First-principles data

Q: What does ωB97M-V/SMD//B3LYP-D4 give for the TS for Sn-O bond breaking by H2O in the Sn(OH)$_3$-OSn(OH)$_3$ cluster model of SnO$_2$, in water (6 further explicit waters, in pure water, hydrolysis; at this point: Sn-O breaks)?
A: The Sn-O Wiberg bond order (bond to the leaving group) is 0.05, the intrinsic atomic orbital charge on the central Sn is 1.97 e and the intrinsic atomic orbital charge on the leaving O is -0.89 e.

Q: What does ωB97M-V/SMD//B3LYP-D4 give for the third transition state in the aqueous cleavage of the Sn-O bond of Sn(OH)3-OZn(OH)(H2O)2 (a cluster model of an oxide of In, Ga, Zn or Sn, such as IGZO or ITO) by H2O2 (keeping its O-O bond) (3 further explicit waters, etchant at 1 mol/L, a path on which the metal first binds the new group; at this point: Sn-O breaks)?
A: The Sn-O Wiberg bond order (bond to the leaving group) is 0.06 and the intrinsic atomic orbital charge on the leaving O is -1.06 e.